Calculated properties

Calculations on tetragonal ZrMnNiSi2 (zirconium manganese nickel silicide) (space group I-4m2) with r2SCAN yield a compression modulus of 146 GPa.
With r²SCAN with spin–orbit coupling, we obtain for orthorhombic SnZnCu2Se2S2 (space group Fmm2) a spin splitting of the valence band of 7 meV, a linear-in-k valence-band spin-splitting parameter of 0.61 eV Å, a SOC-induced conduction-band spin splitting of 16 meV and a spin-splitting parameter α of the conduction band of 1.0 eV Å.
Calculations on triclinic Na4Ge2Te5 (space group P-1) with r²SCAN+rVV10 yield a C45 of -1.2 GPa, a C46 of -0.6 GPa and a C56 of 0.5 GPa.
Calculations on orthorhombic intermetallic Nb14IrPd (space group Cmmm) with r2SCAN yield a CIE L* of 84, an a* coordinate in CIELAB color space of 0.00, a b* coordinate in CIELAB colour space of 7 and a chroma (C*ab) of 7.